Calculated properties

Crystal; Symmetry; Method; Magnitude of the spin contribution to the gadolinium magnetic moment in the presence of SOC [μ_B]; Total spin moment M_spin with spin–orbit coupling (SOC) [μB per formula unit]
GdTl3P2S8; P21, no. 4; r²SCAN+rVV10; 6.95; 6.97